Simulation summary

According to DFT-r2SCAN, Cl_O in amorphous Ga-Zn oxide (Ga:Zn = 1:5) (Fermi level at the conduction band edge, reference states ½Cl2 and ½O2, oxygen site with original nearest neighbors Ga (1.82 Å) and Zn (1.94, 2.07, 2.11 Å)) (remark: a learned potential made the glass; not checked against measurements; one site in one model) has a formation energy of the defect in the +1 charge state of 1.97 eV. According to DFT-HSE06, one N atom replacing one O atom in amorphous In-Ga-Zn oxide (In:Ga:Zn atomic ratio 2:1:1) (averaged over 3 defect sites whose anion is coordinated to 2 In and 2 Zn, electron chemical potential at the CBM, atomic reservoirs ½N2 and ½O2) (remark: a learned potential made the glass; not checked against measurements, and a related check on crystals missed) has a formation energy of the defect in the -1 charge state of 3.91 eV. According to HSE06 (relaxed in HSE06), self-trapped holes (a peroxide at charge +2) in amorphous InGaZnO4 (cooled at 270 K/ps) (on atoms within a few Å of an O site at the top of the valence band, originally bonded to Ga at 1.86 Å, Zn at 1.93 Å, In at 2.09 Å, Fermi level at the conduction band minimum, against the perfect film) (remark: a learned potential made the glass; not checked against measurements, and a related check on crystals missed; one site in one model) has a formation energy of the defect in the +2 charge state of 3.68 eV and a formation energy of the defect in the +1 charge state of 2.07 eV. According to optB88-vdW//rev-vdW-DF2, Ta(NH)F on N-terminated ε-TaN(10-11) (remark: the same calculation in rev-vdW-DF2 missed its lab check) has an E_f (vs. Ta(s), HF(g), NH3(g), H2(g)) of -3.51 eV. At the HISS level, F_O in amorphous In-Ga oxide (In:Ga = 1:5) (in place of an O atom that was bonded to Ga at 1.82 and 1.85 Å and In at 2.13 Å, Fermi level at the bottom of the conduction band, with 1/2 F2 and 1/2 O2 as references) (remark: a learned potential made the glass; not checked against measurements; one site in one model; includes a lasting rearrangement of the glass) shows a formation energy of the defect in the -1 charge state of 0.78 eV. At the DFT-HSE06 level, N on O's site in amorphous In-Ga oxide (In:Ga = 1:2) (at an O site originally bonded to Ga at 1.85 Å, In at 2.12 Å, In at 2.19 Å, Ga at 2.21 Å, Fermi level at the conduction band minimum, against ½N2 and ½O2) (remark: a learned potential made the glass; not checked against measurements, and a related check on crystals missed; a single hole may be bound too weakly; one site in one model; a lower form of another sort isn't counted) shows a formation energy of the defect in the 0 charge state of 5.70 eV. According to DFT-HSE06, Cl on O's site in amorphous In-Ga-Zn oxide (In:Ga:Zn = 4:2:3) (at an O site originally bonded to In at 2.07 Å, In at 2.10 Å, In at 2.17 Å, Fermi level at the conduction band minimum, against ½Cl2 and ½O2) (remark: a learned potential made the glass; not checked against measurements; one site in one model) has a formation energy of the defect in the +1 charge state of 1.12 eV. At the r2SCAN+rVV10//rev-vdW-DF2 level, tmm adsorbed on Ru(10-11) (tmm: trimethylenemethane) (remark: the same calculation in rev-vdW-DF2 missed its lab check) shows a formation energy ΔE_f with respect to gaseous CH4 and H2 of 2.21 eV. According to RPBE//rev-vdW-DF2, SiHCl2* on Si-terminated C54-TiSi2(111) precovered with 8.8 Si*/nm² (simulation cell of 1.36 nm² in the surface plane) (remark: the same calculation in rev-vdW-DF2 missed its lab check on clean surfaces) has an energy of formation from HCl(g), SiH4(g) and H2(g) of -1.56 eV and a change in adsorption energy relative to the clean surface (positive = weaker binding) of -0.17 eV. According to optB88-vdW//rev-vdW-DF2, Ti(cyclo[CCHCHCHCH]) adsorbed on Al-terminated γ-TiAl(110) (remark: the same calculation in rev-vdW-DF2 missed its lab check) has a formation energy w.r.t. Ti(s) + CH4(g) + H2(g) of 4.58 eV. According to RPBE//rev-vdW-DF2, SiH3* on TaSi2(10-12) (Si-terminated) with 9.2 Cl per nm² pre-adsorbed (simulation cell of 1.53 nm² in the surface plane) (remark: the same calculation in rev-vdW-DF2 missed its lab check on clean surfaces; the surface itself rearranges; the layer rearranges into a higher form than its reference, and a lower one may exist; may include a further rebuilding of the surface; the layer is metastable) has a formation energy ΔE_f with respect to gaseous SiH4 and H2 of 1.70 eV and a change in adsorption energy relative to the clean surface (positive = weaker binding) of 2.07 eV. According to r2SCAN+rVV10//rev-vdW-DF2, CH2CHCH on Co(0001) (remark: the same calculation in rev-vdW-DF2 missed its lab check) has a formation energy ΔE_f with respect to gaseous CH4 and H2 of 2.65 eV.